Q: What does r2SCAN+SOC give for AuPtTi in P4/nmm, No. 129?
A: The density of states within about 0.2 eV of the Fermi level is 0.394 states/eV per atom.

Task: estimate the r²SCAN result for CdMg3SSeTe2 in Cm, No. 8 (under 3 GPa).
Answer: longest distance from Mg to its first shell of neighbours 2.714 Å and change in volume -5.724 %

Task: estimate the SevenNet-0 (machine-learned potential) result for Rh2Cr in Cmcm, No. 63 (remark: doubtful: it relaxed to a cell whose proportions differ from the given one's by over 8%).
Answer: formation energy -0.10 eV/atom

Task: estimate the r2SCAN+SOC result for Ti6Cd2Cu in Fmmm.
Answer: density of states within about 0.4 eV of the Fermi level 0.788 states/eV per atom

Q: What does HSE12s give for Ga4AlN4P in R3m?
A: The computed band gap is 0.00 eV.

Task: estimate the r2SCAN+SOC result for Sc2Rh3Ge in R-3m.
Answer: formation energy -0.92 eV/atom

Q: What does r2SCAN+D3(BJ) give for InGa7Se6S2 in P3m1 (+2% uniaxial strain along [11-20])?
A: The lowest optical phonon at the zone centre (negative if imaginary) is 11.66 cm⁻¹.

Q: What does PBEsol give for GeSi5C2 in P3m1, No. 156 (remark: without LO-TO splitting)?
A: The highest zone-center phonon frequency is 705 cm-1.

Q: What does PBEsol give for InTlCaBr4 in Cm, No. 8?
A: The mean electron effective mass is 0.52 m_e.

Q: What does PBEsol give for Zn2NiCu in P4/mmm?
A: The resistivity from phonons at 300 K (in the basal plane) is 6.149 μΩ cm, the resistivity from phonons at 300 K (along c) is 3.686 μΩ cm, the electron-phonon coupling constant λ is 0.203 and the electrons' mean free path at 300 K is 18.57 nm.

Q: What does HSE06+D3 give for Al2Mg2Te4Se in P-3m1, No. 164 (-1% uniaxial deformation along [1-100])?
A: The lowest optical phonon at the zone centre (negative if imaginary) is 25.85 cm⁻¹.

Q: What does PBEsol give for GaAlIn4P4Sb2 in P1, No. 1?
A: The lowest optical phonon at the zone centre (negative if imaginary) is 44.07 cm⁻¹.